DFT results

K$_2$AuI$_3$Br$_2$ in P$\bar{1}$, no. 2 was studied in HSE06, where its K$_2$AuI$_5$–K$_2$AuBr$_5$ mixing energy (C2/m endmembers as reference) equals 3.056 meV/atom.
K2AuIBr4 in C2/m was studied in vdW-DF-cx (remark: doubtful: it includes the strain energy of another functional's geometry), where its K$_2$AuI$_5$–K$_2$AuBr$_5$ mixing energy (C2/m endmembers as reference) equals -3.294 meV/atom.